Calculated properties

Within ωB97M-V//ωB97X-D3(BJ), the gas-phase proton-transfer reaction GeH$_2$(NH$_2$)$_2$ + NH$_3$ → GeH(NH$_2$)$_3$ + H$_2$ is found to have an Eckart tunneling correction factor for the highest transition state at 100 °C of 4.1, an Eckart tunneling correction factor for the highest transition state at 200 °C of 2.2, an Eckart tunneling correction factor for the highest transition state at 300 °C of 1.7 and an Eckart tunneling correction factor for the highest transition state at 400 °C of 1.4.
Within HSE06 on r2SCAN geometries, an O atom (bonded to 2 In and 1 Ga; 2.96 Å from the defect) (the higher in coupling of 2 such) at interstitial H (charge -1; as H on metal; nearest metals In at 1.8 Å, In at 2.0 Å, Ga at 3.1 Å, Ga at 3.5 Å and Ga at 3.7 Å) in amorphous In-Ga-O with In:Ga = 1:1 (remark: such values missed their lab check; a learned potential made the glass; usually not the lowest form at this charge) is found to have a nuclear quadrupole coupling constant C_Q of ¹⁷O of 4.92 MHz.
An O atom (bonded to 2 In and 2 Ga; 3.51 Å from the defect) at interstitial H (charge +1; as a hydroxyl; nearest metals Ga at 2.4 Å, Ga at 2.5 Å, Ga at 2.6 Å, In at 2.8 Å and Zn at 2.8 Å) in amorphous phase of In-Ga-Zn-O with 2:3:1 cation stoichiometry was studied in r2SCAN (remark: such values missed their lab check; a learned potential made the glass), where its nuclear quadrupole coupling constant C_Q of ¹⁷O equals 2.11 MHz and its electric-field-gradient (EFG) asymmetry η equals 0.59.
Within HSE06, substitutional tin neighboring hydrogen in an interstitial position in diamond (carbon) (total spin moment of 1 μB in the 0 charge state and 0 μB in the -1 charge state) (remark: the pair isn't bound at some charges; such barriers missed their lab check, and real ones can be far lower) is found to have a ΔE$_b$ for e⁻ capture (Marcus), initial charge state 0 of 1.13 eV.
the gas-phase ligand exchange Si(CH3)(OCH3)3 + Al(CH3)3 → Si(CH3)2(OCH3)2 + Al(CH3O)(CH3)2 was studied in transition-state theory with Eckart tunneling on r2SCAN-D4//ωB97X-D3(BJ) (remark: not checked against measurements), where its log₁₀[k$_∞$(100 °C)/(cm³ molec⁻¹ s⁻¹)] equals -21.1, its log₁₀[k$_∞$(200 °C)/(cm³ molec⁻¹ s⁻¹)] equals -20.1, its log₁₀[k$_∞$(300 °C)/(cm³ molec⁻¹ s⁻¹)] equals -19.5 and its log₁₀[k$_∞$(400 °C)/(cm³ molec⁻¹ s⁻¹)] equals -19.0.
Within PBE0-D3(BJ) on r2SCAN+rVV10 geometries, the reaction B-C + HBr → B-Br + H-C of one molecule with one B-C bond in SiBCN glass (H atomic fraction 8%, model stoichiometry Si$_{28}$B$_{24}$N$_{54}$C$_8$H$_{10}$) (at one 1.57 Å bond taken as typical, where the attacked boron bonds to 2 N and 1 C and the departing carbon to 2 B and 2 Si, making angles of 108°, 113° and 114° with the bond) (remark: the same calculation in r2SCAN+rVV10 missed its lab check on reaction energies; the glass is a bond-switching model; this glass's gap and easiest reactions may be those of defects) is found to have a reaction energy ΔE referenced to the isolated molecule and the bare glass, negative if favorable of 1.28 eV.
Within PBE0-D3(BJ) on r2SCAN+rVV10 geometries, one Ar atom in amorphous Si$_{52}$N$_{56}$H$_{16}$ (a model of Si-rich SiN:H at 13 at.% H concentration) (at one cell's bottleneck, in a ring of 6 Si and 4 N atoms, centred 1.83 Å from the nearest atom of the undisturbed glass, closest contact Ar to N 2.42 Å) (remark: not checked against measurements; the glass is a bond-switching model) is found to have a bottleneck energy of the easiest permeation path through the glass, relative to the permeant in vacuum of 4.80 eV and a bottleneck energy of the easiest diffusion path through the glass, relative to the most stable site of 4.89 eV.
the gas-phase ligand transfer BCl$_3$ + Si(CH$_3$)$_3$N(CH$_3$)$_2$ → BCl$_2$N(CH$_3$)$_2$ + SiCl(CH$_3$)$_3$ was studied in transition-state theory with Eckart tunneling on ωB97M-V//ωB97X-D3(BJ) (remark: not checked against measurements; overstated, as the saddle lies below the reactants), where its log10 of the per-collision reaction probability at 100 °C in the high-pressure limit equals -7.5, its log10 of the per-collision reaction probability at 200 °C in the high-pressure limit equals -7.5, its log10 of the per-collision reaction probability at 300 °C in the high-pressure limit equals -7.4 and its log10 of the per-collision reaction probability at 400 °C in the high-pressure limit equals -7.3.